Calculated properties

| Formula | System | Functional | Remark | ΔE_ads relative to the clean surface (positive = weaker adsorption) [eV] |
|---|---|---|---|---|
| H₂ on Mo(110) with 2.7 preadsorbed CH₂CHCH₂ per nm² | 1.12 nm² cell | RPBE//rev-vdW-DF2 | the same calculation in rev-vdW-DF2 missed its lab check on clean surfaces; it may split as it lands | 0.04 |